DFT results

With r²SCAN+rVV10, we obtain for (CH6N3)(BF4) [R3m, rhombohedral] a bulk modulus divided by modulus of rigidity of 2.76, a longitudinal wave velocity of 4.14 km/s, a transverse sound velocity of 2.05 km/s, a mean sound velocity v_m of 2.30 km/s, a Debye temperature (Θ_D) of 334 K and a minimal lattice thermal conductivity (k_min) of 1.1 W m-1 K-1. With r²SCAN, we obtain for LaPt2AuSi [P4/nmm] (remark: metallic, and in good metals electrons carry most of the heat) a bulk modulus divided by modulus of rigidity of 5.46, a longitudinal wave velocity of 3.66 km/s, a transverse sound velocity of 1.40 km/s, a mean sound velocity v_m of 1.59 km/s, a Debye temperature (Θ_D) of 176 K and a minimal lattice thermal conductivity (k_min) of 0.50 W m-1 K-1. With r²SCAN+rVV10, we obtain for Te1 Zr2 [C2/m, monoclinic] (remark: metallic, and in good metals electrons carry most of the heat) a bulk modulus divided by modulus of rigidity of 1.86, a longitudinal wave velocity of 4.30 km/s, a transverse sound velocity of 2.41 km/s, a mean sound velocity v_m of 2.68 km/s, a Debye temperature (Θ_D) of 274 K and a minimal lattice thermal conductivity (k_min) of 0.60 W m-1 K-1. With r²SCAN, we obtain for La3 Pd1 Pt1 Rh1 Sn3 [P-6, hexagonal] (remark: metallic, and in good metals electrons carry most of the heat) a bulk modulus divided by modulus of rigidity of 2.15, a longitudinal wave velocity of 4.12 km/s, a transverse sound velocity of 2.21 km/s, a mean sound velocity v_m of 2.47 km/s, a Debye temperature (Θ_D) of 256 K and a minimal lattice thermal conductivity (k_min) of 0.58 W m-1 K-1.